r²SCAN run on trigonal BaFe₆Co₆Sn₆ (space group P3̄, no. 147) finished: formation energy from the elements = 0.0 eV/atom